Simulation summary

Calculations on trigonal HfS4Sn (#164) (on the lattice of SnPtS4) with AM05 (remark: doubtful: the gap is so narrow that the bands may be inverted) yield an electron effective mass m* of 0.42 m0.

With LDA, we obtain for trigonal GeSr2Te3 (#164) an electron effective mass m* of 0.19 m0.

With LDA, we obtain for tetragonal Ga2O6SiZn (#87) an electron effective mass m* of 0.35 m0.

With PBEsol, we obtain for monoclinic Cd2HgMgSe4 (#8) an electron effective mass m* of 0.06 m0.

Calculations on hexagonal GeS2 (#180) with r2SCAN yield an electron effective mass m* of 0.21 m0.

With SCAN, we obtain for tetragonal Al2As3Ga (#119) an electron effective mass m* of 0.12 m0.

With r2SCAN, we obtain for rhombohedral ordered Cs0.5Na0.5F (#166) (+0.5% biaxial strain in the (0001) plane) an electron effective mass m* of 0.45 m0.

Calculations on cubic CaO3Zr (#221) with LDA yield an electron effective mass m* of 0.49 m0.

Calculations on triclinic GeN8SiSn2Zn4 (#1) (-1% biaxial strain in the (001) plane) with r2SCAN yield an electron effective mass m* of 0.17 m0.

With PBEsol, we obtain for tetragonal AsBaCdF (#129) (+3% uniaxial strain along [001]) an electron effective mass m* of 0.25 m0.

With PBEsol, we obtain for 33R-SiC (R3m) (-0.8% uniaxial strain along [0001]) an electron effective mass m* of 0.49 m0. When unstrained SiC (phase not stated) is measured, the electron mass is 0.6 m_e (mean value).

Calculations on trigonal AgAlS2 (#156) (+1% uniaxial strain along [1-100]) with AM05 (remark: doubtful) yield an electron effective mass m* of 0.37 m0.